Compound & Space group & System & Method & Remark & Result \\
\hline
La$_{4}$PdPt$_{3}$Si$_{4}$ & C2, monoclinic & - & AM05 & - & density of states within about 0.4 eV of the Fermi level 0.666 states/eV per atom \\
3R-copper gallium oxide & - & substitutional Hg impurity at the Ga site (Hg$_{Ga}$), doped with 25% mercury & TM & doubtful: the moment doesn't fit the electron count, so bands are partly filled on this k-mesh & net spin moment of the cell 0.740 μB; largest spin moment on one atom 0.107 μB \\
Sc$_{2}$Hf$_{2}$N$_{3}$ & P$\bar{1}$, triclinic & neutral antisite Sc on the Hf sublattice (Sc$_{Hf}$), 28-site supercell & GGA-PBEsol & - & density of states within about 0.4 eV of the Fermi level 0.315 states/eV per atom \\
Cs$_{5}$HF$_{4}$ (110) surface & I4/m, tetragonal & 20.1 Å thick film & HSE & - & calculated band gap 3.1 eV \\
B-tantalum pentoxide & - & substitutional Ir impurity at the Ta site (Ir$_{Ta}$), 1 out of 8 & DSH & doubtful: the result may have an error that comes from the set-up or the analysis & largest spin moment on one atom 0.845 μB \\
Y$_{2}$Cu$_{2}$Ga (100) surface & Immm, orthorhombic & 4.1 Å thick film & PET-OMAD-S (machine-learned potential) & - & surface energy 1.3 J/m2 \\
RbCaSb (100) surface & P4/nmm, tetragonal & 8.0 Å thick film & HSE & - & mean distance to the nearest neighbour 3.253 Å; distance between the film's outermost nuclei 5.264 Å; shortest distance between two atoms 3.009 Å \\
bismuth niobate & I4$_{1}$/a, tetragonal & neutral Nb vacancy (V$_{Nb}$), 24-site supercell & r2SCAN+D3(BJ) & - & net spin moment of the cell 1 μB; largest spin moment on one atom 0.103 μB \\